Computed values

pristine W(110), reaction Hf(NMe2)4 → C8H23HfN4* + H* (by C-H scission; Hf(NMe2)4 = tetrakis(dimethylamido)hafnium) at a full inhibitor layer of CF3C2H4SH (bound by CF3C2H4SH → C3H4SF3* + ½ H2; 6.1 per nm²), less one molecule per cell,, slab cell with a surface area of 1.48 nm²
functional: r²SCAN+rVV10
remark: the reference layer relaxed to a lower form
Bader atomic charge of the W atom taking part in the reaction, at the transition state: 0.16 e
Bader atomic charge of the C atom taking part in the reaction, at the transition state: 0.56 e
Bader atomic charge of the H atom taking part in the reaction, at the transition state: -0.27 e